Simulation summary

Formula & Space group & Functional & Remark & Formation energy [eV/atom] \\
\hline
Ac$_{2}$HfN$_{2}$Te$_{2}$ & No. 139 & mBEEF & - & -1.7 \\
In$_{3}$PAsSb & No. 6 & SOGGA & doubtful: it includes the strain energy of another functional's geometry & -0.1 \\
NaBe$_{4}$P$_{3}$ & No. 166 & SevenNet-l3i5 (machine-learned potential) & - & -0.4 \\
HfPdNiAl & No. 187 & r2SCAN & - & -0.7 \\
Zr3CrN4 & R-3m & SevenNet-0 (machine-learned potential) & - & -1.3 \\
Ba$_{2}$Ca$_{2}$LiZn & No. 38 & r2SCAN & - & -0.1 \\
ordered K$_{0.4}$Li$_{0.6}$Br & No. 12 & TPSS & doubtful: it includes the strain energy of another functional's geometry & -1.7 \\
MgBi2O6 & P-31m & PBEsol+D3 & - & -1.3 \\